First-principles data

[r2SCAN] Mg4Cd2Y3Ag3 [Imm2]: calculated band gap = 0.0 eV
[r2SCAN] Ba2 Si1 Sn1 Zn2 [P-6m2]: density of states within about 0.4 eV of the Fermi level = 0.314 states/eV per atom
[BLYP] Ge1 Pt2 Sn1(100) surface [Pmmn], 11.9 Å film: work function = 4.3 eV
[PET-OMat-S (machine-learned potential)] Au2 Ba1 Ga1 Si1 [Cmme], Ag incorporated on the Au sublattice (4-fold site), 1 in 12: substitution energy = 0.5 eV
[r2SCAN] HfCrN [P4/nmm], (100) surface, 7.7 Å film (remark: doubtful): net magnetic moment = 0.3 μB per atom
[HSE06] scheelite-type ZrGeO4(101) surface, 13.3 Å film: ionization potential = 7.2 eV
[PBEsol+DMFT] Co4 Hf1 Zn8 [C2/m]: largest lasting moment of a d shell in the paramagnet = 0.511 μB, largest instantaneous moment of a d shell = 1.429 μB
[r2SCAN+rVV10] As2 B5 N2 P1 [Cm], neutral vacant N site (site 1 of 2), 30-atom cell, from the pure elements: formation energy = 4.2 eV